Computed values

At the PBEsol+SOC level, the orthorhombic TaFeSi(100) surface [Pnma] (6.1 Å thick) (remark: doubtful: the result may owe much to the strain of another method's geometry) shows a net magnetization of 0.3 Bohr magnetons per atom.

According to HSEsol, the orthorhombic Pd6CuZn2(100) surface [Fmmm] (6.0 Å thick) (remark: doubtful: it includes the strain energy of another functional's geometry) has a surface energy of 1.7 J/m2.

According to TM, a neutral vacancy on the Al sublattice (V(Al)) in rhombohedral ordered In0.5GaAl0.5O3 [R-3] (40-atom cell, μi = μi(pure element)) (remark: doubtful: it includes the strain energy of another functional's geometry) has an energy of formation of 12.5 eV.

According to PBEsol, monoclinic Cu2Cr3TaS8 [P2/m] (remark: not the ground state) has a cell parameter a of 5.698 Å, a lattice constant b of 6.772 Å and a unit cell dimension c of 5.839 Å.

According to r²SCAN, Si incorporated on the Ga sublattice (Si(Ga)) (next to 4 Sb) in tetragonal ordered GaP0.2Sb0.8 [I-4] (on 1 of 20 sublattice sites) (remark: doubtful) has a substitutional energy of 1.3 eV.

At the r²SCAN level, K2HfTiS4 [P2/m] shows a mass density of 4.207 g/cc, an average nearest-neighbor distance of 2.676 Å, an avg. distance from Hf to its 6 NNs of 2.568 Å and an avg. distance from Ti to its 6 NNs of 2.537 Å.

At the HSE06 level, hexagonal Y3Pd3Ag2 [P63/mcm] shows a density of states within about 0.4 eV of the Fermi energy of 0.507 states/eV per atom.

According to HSE06, orthorhombic Ti5NbTa2C6 [Amm2] has a ΔHf of -0.9 eV atom⁻¹.

According to PBEsol, orthorhombic Ca2Au3Ag [Fmmm] has a calculated energy gap of 0.0 eV.

According to r²SCAN, Sn incorporated on the Ga sublattice (Sn(Ga)) in tetragonal Sc2ZnGa [P4/mmm] (on 1 of 8 sublattice sites) has a substitutional energy of 0.2 eV.

At the LDA level, Ga incorporated on the Cu sublattice (Ga(Cu)) in B2 PdCu [Pm-3m] (12.5% Ga substitution) shows a density of states within about 0.4 eV of the Fermi energy of 0.463 states/eV per atom.

At the rVV10 level, SnSe [P21/m] shows a ΔHf of -0.5 eV atom⁻¹. In the lab, SnSe (Pnma) shows a formation enthalpy of -88.6 kJ/mol.

At the HSE06 level, a neutral Mg vacancy in MgY2Cu2 [P4/mbm] (30-atom cell) shows a density of states within about 0.4 eV of the Fermi energy of 0.718 states/eV per atom.

According to HSE06, orthorhombic LaYbSeS2 [Cmc21] (remark: doubtful: it includes the strain energy of another functional's geometry) has an energy of mixing ΔE_mix (reference states: LaYbS3 and LaYbSe3, both in space group Cmcm) of -11.43 meV atom⁻¹.

According to r²SCAN, a neutral Al-on-Ag antisite (Al(Ag)) (next to 2 Ag, 6 Al and 4 Co) in monoclinic Co3Ag2Al3 [C2] (32-atom supercell) has a density of states within about 0.4 eV of the Fermi energy of 0.405 states/eV per atom, a spin polarization near the Fermi level of -27.35 %, a total spin magnetic moment of the cell of 17.37 μ_B and a maximum local spin moment of 1.610 μ_B.

At the PBEsol level, the monoclinic HfSnSe2Te2(100) surface [C2/m] (6.2 Å thick) shows an average nearest-neighbor distance of 2.775 Å, a z_max − z_min of the slab's atomic positions of 3.619 Å and a closest atom–atom distance of 2.664 Å.

According to r²SCAN, a neutral vacancy on the In sublattice (V(In)) (site 4 of 5) in tetragonal Ba2AgIn7 [P-4m2] (30-atom supercell) (remark: doubtful: a label or description may not fit the structure that was computed) has a mean outward NN displacement Δr around the defect of -0.598 Å.

According to HSE06, the hexagonal Ca3ZnAl3Sn2(10-10) surface [P-62m] (12.6 Å thick) has a density of states within about 0.2 eV of the Fermi energy of 0.302 states/eV per atom.

At the HSEsol level, a thin film exposing the (10-10) face of MgCd3Zn2S6 (~12 Å thick ({11-20} of the parent hexagonal lattice)) shows a calculated smallest direct gap of 3.128 eV.

At the LDA level, the monoclinic CoCuAl(100) surface [P21/m] (3.8 Å thick) shows a net magnetization of 0.4 Bohr magnetons per atom.

According to HSEsol+SOC, Ba3RaTe4 [Pm-3m] has a polycrystalline longitudinal sound velocity of 3.191 km s⁻¹, a shear sound speed (polycrystalline) of 1.805 km s⁻¹ and an elastic-constant Debye temperature TD of 170.4 K.

According to PET-MAD-S 1.6 (machine-learned potential), La3ZnIn2 [P-3m1] has a ΔHf of -0.5 eV atom⁻¹.

According to r²SCAN, Cd incorporated on the Mg sublattice (Cd(Mg)) in trigonal MgScPt [P31m] (on 1 of 9 sublattice sites) has a cell parameter a of 7.105 Å, a unit cell dimension c of 3.901 Å, an average distance from the dopant site to its 4 nearest neighbors of 2.765 Å and a relative change in mean atomic volume of 0.259 %.

At the LDA level, the tetragonal BaCaZn(110) surface [I4mm] (13.6 Å thick) shows a surface energy of 0.8 J/m2.